DFT results

[PBE0-D3(BJ) on r²SCAN+rVV10 geometries] SiBCN (amorphous, 8 at% H, model formula Si₂₈B₂₄N₅₄C₈H₁₀), reaction Si-C + H2O → Si-OH + H-C of one molecule with one Si-C bond, at one 1.82 Å bond picked for a low transition state, with the attacked Si bonded to 3 N and 1 C, and the leaving C to 1 B and 2 Si at angles of 106° and 133° to the bond (remark: the glass is a bond-switching model; this glass's gap and easiest reactions may be those of defects): calculated gamma-point energy gap of the simulation cell before exposure to the molecule = 3.94 eV, calculated Eg(Γ) of the cell in the reactant complex = 4.08 eV
[transition-state theory on HSE06-D3(BJ)//r²SCAN+rVV10] H-covered Ge(001)-2×1, reaction Sn (second layer) + Ge (top layer) → Sn (top layer) + Ge (second layer) (direct exchange between the top two layers; the two bonded atoms swap places directly, with no adatom or vacancy to help), 2.56 nm² cell (remark: not checked against measurements): log10 of the rate coefficient for crossing the barrier, in s⁻¹, at 300 °C = -10.7, log10 of the rate coefficient for crossing the barrier, in s⁻¹, at 400 °C = -7.0, log10 of the rate coefficient for crossing the barrier, in s⁻¹, at 500 °C = -4.2
[rev-vdW-DF2] α-cristobalite SiO₂(101) slab bearing 4.9 single silanols (≡Si-OH) per square nanometer of surface, band of the O-H stretch of OH bonded to Si (3 modes per cell) at the reacting site after the step Hf-O-H* + ZrCl4 → Hf-O-ZrCl3* + HCl (earlier: HfCl4 binds at O-H and loses Cl as HCl, then H2O replaces the grafted group's Cl with OH, releasing HCl (three times)), 1.6 nm² cell (remark: the product may have lower forms): average length of the stretching bonds = 0.976 Å
[PBE0-D3(BJ)//ωB97X-D3(BJ)] gas-phase dissociative ionization e⁻ + LaH(NHMe)2 → La(NHMe)2⁺ (rearranged) + H + 2 e⁻ (remark: not checked against measurements): 0 K thermochemical threshold energy = 7.43 eV
[r²SCAN] amorphous In-Ga-Zn oxide (In:Ga:Zn = 3:1:1), In atom (bonded to 5 O; 3.17 Å from the defect) at an O vacancy (charge +2; the missing O was bonded to 3 In; nearest metals In at 2.1 Å, In at 2.2 Å, In at 2.3 Å, In at 3.2 Å and In at 3.3 Å) (remark: such values missed their lab check, which had only other elements; a learned potential made the glass): nuclear quadrupole interaction constant C_Q(¹¹⁵In) = 196 MHz, ηQ = 0.75
[transition-state theory on rev-vdW-DF2//r²SCAN+rVV10] bare Cu(111) slab, H2 adsorbed on a full inhibitor layer of pyrrole (bound by pyrrole → C4H4N* + ½ H2; 4.0 per nm²), 1.48 nm² cell (remark: r2SCAN+rVV10 missed its lab check on layers' densities and losses): log10 of the rate coefficient for molecular desorption in s⁻¹ at 150 °C = 12.2, log10 of the rate coefficient for molecular desorption in s⁻¹ at 250 °C = 12.2, log10 of the rate coefficient for molecular desorption in s⁻¹ at 350 °C = 12.2, log10 of the rate coefficient for molecular desorption in s⁻¹ at 450 °C = 12.1
[B2GP-PLYP-D3(BJ)//ωB97X-D3(BJ)] gaseous W(OH)2, name: dihydroxotungsten (remark: not checked against measurements; a ground state's spin is unsure): vertical ionization potential = 7.04 eV, adiabatic IE = 7.01 eV, electron affinity (adiabatic) = 0.35 eV
[rev-vdW-DF2//r²SCAN+rVV10] amorphous HfO2 with 6.7 OH per nm², reaction HfCl4 → HfCl3* + Cl* at a full inhibitor layer of bis(dimethylamino)dimethylsilane (bound by SiMe2(NMe2)2 + H* → SiC4H12N* + C2H7N; 1.7 per nm²), less one molecule per cell,, 1.19 nm² cell (remark: not checked against measurements; one patch of a glass that a learned potential made): transition-state energy relative to the separated reactants = -1.47 eV, activation barrier relative to the adsorbed state = 0.31 eV, increase in TS energy caused by the inhibitor, relative to the uninhibited surface, each at its best site = 0.29 eV, ΔEr for forming the adsorbed products from the non-interacting reactants = -1.81 eV
[HSE06 on r²SCAN geometries] additional Pb atom in porous low-k organosilicate (SiCOH) containing two CH3 groups for every three Si, Fermi level at mid-gap (remark: not checked against measurements; the glass is a bond-switching model; a higher charge may be more stable): ground-state charge state = 1 e
[HSE06 on r²SCAN+rVV10 geometries] nonpolar layered hexagonal Al₀.₇₅Sc₀.₂₅N in which the layers are held flat, zinc substitutes for 18.8% of the cations and 6.25% of the nitrogen sites are left empty to compensate, stress-free, one quasi-random Al27Sc12Zn9N45 cell (remark: not checked against measurements): ΔE relative to wurtzite = 52.4 meV per formula unit
[r²SCAN+rVV10] cobalt-doped Hf₀.₅Zr₀.₅O₂, monoclinic P21/c polymorph, 9.38% cation-site substitution, 4.69% of O sites vacant as compensation, stress-free, one quasi-random Zr15Hf14Co3O61 cell: effective number of nearest neighbors of O = 3.4, average length of bonds to O = 2.124 Å
[ωB97X-D3(BJ)] post-reactive complex for HfCl₄ + Zn(C₂H₅)₂ → Hf(C₂H₅)Cl₃ + Zn(C₂H₅)Cl (ligand exchange, gas phase), singlet: length of the Hf–Cl bond that is cleaved in the reaction = 2.59 Å, hafnium-chlorine bond order from Mayer analysis for the bond that the reaction breaks = 0.54, length of the Zn–C bond that is cleaved in the reaction = 4.44 Å, zinc-carbon bond order from Mayer analysis for the bond that the reaction breaks = 0.00, r_Hf–C (bond formed during the reaction) = 2.17 Å, Mayer bond order for the hafnium–carbon bond established in the course of the reaction = 1.07
[HSE06 ΔSCF on r²SCAN+rVV10 geometries] a-InGaZnO₄ with OH coverage of 6.9 nm⁻², Si atom (bonded to H and 3 Cl, and to O of the surface) of intact adsorbed SiHCl3, coverage 0.86 per nm² (remark: its lab check passed, but had no case like this; one small patch, and a learned potential made the glass; the surface is metastable, as it has a lower form; at best metastable, as a reacted form is lower; a bond of the surface opens): BE(Si 2p3/2) relative to E_vac of the surface prior to adsorption (single-line experimental calibration) = 107.43 eV
[PBEsol + Boltzmann transport with a constant relaxation time] antiperovskite Ti₃InC (No. 221), r2SCAN structure (remark: the same calculation in r2SCAN missed its lab check on Hall coefficients for a constant mean free path): ordinary low-field Hall coefficient RH at 295 K (negative for electrons) = 1.87 ×10⁻¹⁰ m³/C
[rev-vdW-DF2] adlayer of RuCp on Ru(0001), 1.59 nm² cell (remark: not checked against measurements): mean formation energy per adsorbate at 0.6 per nm², against Ru(s), CH₄(g) and H₂(g) = 4.94 eV, mean formation energy per adsorbate at 1.3 per nm², against Ru(s), CH₄(g) and H₂(g) = 4.99 eV, mean formation energy per adsorbate at 1.9 per nm², against Ru(s), CH₄(g) and H₂(g) = 4.96 eV, mean formation energy per adsorbate at 2.5 per nm², against Ru(s), CH₄(g) and H₂(g) = 4.98 eV, mean formation energy per adsorbate at 3.1 per nm², against Ru(s), CH₄(g) and H₂(g) = 5.11 eV, mean formation energy per adsorbate at 3.8 per nm², against Ru(s), CH₄(g) and H₂(g) = 5.16 eV
[DD-r²SCAN] rutile SnO2 (P42/mnm), interstitial O, in its lowest form at each charge (remark: not checked against measurements): lowest eigenvalue of the elastic dipole tensor in charge state +2, with the Fermi level at the VBM (positive for lattice expansion) = 6.2 eV, P2 (principal elastic dipole components ordered P1 ≤ P2 ≤ P3, positive = expansive), q = +2, EF = E_VBM = 10.7 eV, P_max(q = +2, EF = E_VBM), largest eigenvalue of the elastic dipole tensor (positive = expansion) = 14.4 eV
[optB88-vdW//r²SCAN+rVV10] amorphous Al₂O₃ with 7.2×10¹⁴ OH/cm², reaction [CH3S]* + MoCl5 → Cl* + [CH3S]MoCl4 at a full inhibitor layer of methanethiol (bound by MeSH + OH* → CH3S* + H2O; 4.5 per nm²), 1.11 nm² cell (remark: not checked against measurements; one patch of a glass that a learned potential made; the slab has a lower form): reaction energy from the separated reactants to the separated products = -0.82 eV
[ωB97M-V/C-PCM//B3LYP-D4] Si–Si bond cleavage in the silicon cluster model Si(OH)₃-SiH₃ by HF with HCl in aqueous solution, 3 further explicit waters, etchant at 1 mol/L, its parts already together, associative path (remark: this method missed its lab check): largest free energy barrier at 25 °C measured from the reactants or any preceding minimum = 107.0 kJ/mol, base-10 logarithm of the per-bond Eyring rate in s⁻¹ at 25 °C and a pre-associated etchant concentration of 1 mol L⁻¹ = -6.0
[PBEsol] chlorine-covered 2×1 silicon (001) surface, band of the antisymmetric Ge-H stretch of GeH3 bonded to Ge (2 modes per cell) at the reacting site after the step GeH4(g) + Cl* → GeH3* + HCl(g) (at a surface Ge atom next to Si), 2.4 nm² cell (remark: the product may have lower forms): average length of the stretching bonds = 1.530 Å
[HSE06] cubic diamond (carbon), Ge_{C}–V_{C}, in its lowest form at each charge: formation energy relative to the unstrained crystal at -1.5% hydrostatic volume strain, charge -2, Fermi energy at the valence band edge = 253 meV, formation energy relative to the unstrained crystal at +1.5% hydrostatic volume strain, charge -2, Fermi energy at the valence band edge = -253 meV, strain-induced change in formation energy of the defect in charge state -2 with the Fermi level at the valence band maximum, most favourable orientation, (001) biaxial strain of -2% = 282 meV, strain-induced change in formation energy of the defect in charge state -2 with the Fermi level at the valence band maximum, most favourable orientation, (001) biaxial strain of +2% = -1119 meV, change in defect formation energy at -1% strain under uniaxial stress along [110] for charge state -2, most favorable orientation, Fermi level at the VBM = -131 meV, change in defect formation energy at +1% strain under uniaxial stress along [110] for charge state -2, most favorable orientation, Fermi level at the VBM = -440 meV
[HSE06+rVV10 on r²SCAN+rVV10 geometries] Cu adatom on a free-standing graphene sheet with a C monovacancy edged by 3 N dopants, one on each rim site (remark: not checked against measurements; leaving the opening costs more): out-of-plane migration barrier through the layer from the landing site = 1.27 eV
[HSE06 (relaxed in HSE06)] N on O's site in amorphous In-Ga-Zn oxide (In:Ga:Zn = 2:1:1), at an O site originally bonded to Zn at 1.98 Å, In at 2.07 Å, In at 2.15 Å, In at 2.28 Å (remark: a learned potential made the glass; not checked against measurements, and a related check on crystals missed; one site in one model): reaction energy ΔE for V_O (charge 0) + ½N₂ → filled site (charge -1) with EF at the conduction band minimum (negative if favourable) = 1.26 eV, reaction energy ΔE for V_O (charge +2) + ½N₂ → filled site (charge -1) with EF at the conduction band minimum (negative if favourable) = 0.87 eV
[PW6B95-D3(BJ)//ωB97X-D3(BJ)] the gas-phase silylation Pt(acac)2 + SiH4 → Pt(SiH3)(acac) + Hacac, Hacac: acetylacetone (enol), acac: acetylacetonate (remark: not checked against measurements; a far lower saddle may exist): ΔHTS (298 K, singlet, step 2 of 2, vs. separated reactants) = 54.3 kJ/mol
[r²SCAN+rVV10] Ba-doped tetragonal (P42/nmc) Hf₀.₅Zr₀.₅O₂ with Ba on 3.12% of cation sites and compensating vacancies on 1.56% of O sites, clamped to the polar phase's (111) plane at +1% biaxial strain, in its own lowest orientation, one quasi-random Zr16Hf15BaO63 cell (remark: the tetragonal cell is distorted, and is tetragonal only on average): mass density ρ = 8.053 g/cm3, effective phonon frequency of the polar modes = 242 cm^-1